Computed values

ωB97X-D3(BJ) predicts that gaseous Cu(nacnac)(PH3)⁺ (doublet, cation of: (N,N'-dimethyl-2,4-pentanediiminato)(phosphine)copper) has a Cu Hirshfeld charge of 0.34 e, a Hirshfeld charge on the N,N'-dimethyl-2,4-pentanediiminato ligand of 0.46 e, a Hirshfeld charge on PH3 of 0.20 e, a Cu Hirshfeld spin population of 0.03, a Hirshfeld spin population on the N,N'-dimethyl-2,4-pentanediiminato ligand of 0.96 and a Hirshfeld fragment spin of the phosphane ligand of 0.00.
ωB97X-D3(BJ) predicts that gaseous Cu(vtms) (name: (vinyltrimethylsilane)copper) has a Cu Hirshfeld charge of -0.05 e, a Hirshfeld charge on the vinyltrimethylsilane ligand of 0.05 e, a Cu Hirshfeld spin population of 0.85 and a Hirshfeld spin population on the vinyltrimethylsilane ligand of 0.14.
ωB97X-D3(BJ) predicts that gaseous CuCp⁻ (doublet, anion of: (cyclopentadienyl)copper) (remark: a structure keeps a stray imaginary mode) has a Cu Hirshfeld charge of -0.21 e, a cyclopentadienyl Hirshfeld charge q(Cp) of -0.79 e, a Cu Hirshfeld spin population of 0.87 and a Hirshfeld spin population on the Cp ligand of 0.13.
ωB97X-D3(BJ) predicts that gaseous CuH⁻ (doublet, anion of: copper monohydride) has a Cu Hirshfeld charge of -0.67 e, a H Hirshfeld charge of -0.33 e, a Cu Hirshfeld spin population of 0.90 and a H Hirshfeld spin population of 0.10.
ωB97X-D3(BJ) predicts that gaseous Cu(O2CH)⁻ (doublet, rearranged, anion of: (formato)copper) has a Cu Hirshfeld charge of -0.29 e and a Cu Hirshfeld spin population of 0.94.
ωB97X-D3(BJ) predicts that gaseous Cu(hfac)(vtms)⁻ (doublet, anion of: (hexafluoroacetylacetonato)(vinyltrimethylsilane)copper) has a Cu Hirshfeld charge of 0.51 e, a Hirshfeld charge on the hexafluoroacetylacetonato ligand of -1.27 e, a Hirshfeld charge on the vinyltrimethylsilane ligand of -0.24 e, a Cu Hirshfeld spin population of 0.02, a Hirshfeld spin population on the hexafluoroacetylacetonato ligand of 0.98 and a Hirshfeld spin population on the vinyltrimethylsilane ligand of 0.00.
ωB97X-D3(BJ) predicts that gaseous Cu(OMe)⁺ (doublet, cation of: methoxocopper) has a Cu Hirshfeld charge of 0.77 e, a Hirshfeld fragment charge of CH3O of 0.23 e, a Cu Hirshfeld spin population of 0.08 and a Hirshfeld spin population on the methoxy ligand of 0.92.
ωB97X-D3(BJ) predicts that gaseous CuH(dmap) (name: (1-dimethylamino-2-propoxo)hydridocopper) has a Cu Hirshfeld charge of 0.47 e, a partial charge (Hirshfeld) of the lone H on central Cu of -0.25 e, a Hirshfeld charge on the 1-dimethylamino-2-propoxo ligand of -0.22 e, a Cu Hirshfeld spin population of 0.72, a Hirshfeld spin population on the terminal H atom bonded to the central Cu of 0.07 and a Hirshfeld spin population on the 1-dimethylamino-2-propoxo ligand of 0.21.